Simulation summary

r2SCAN+D3(BJ)-ATM run on SrMgRh2Ge2 [P4mm], neutral vacant rhodium site, 24-atom cell, from the pure elements (remark: doubtful: it includes the strain energy of another functional's geometry) finished: formation energy = 2.00 eV
vdW-DF-C09 run on Ru7CoAl8 [Cmmm], neutral cobalt antisite on the aluminum site (next to 8 Ru), 32-atom cell, from the pure elements (remark: doubtful: it includes the strain energy of another functional's geometry) finished: formation energy = 1.86 eV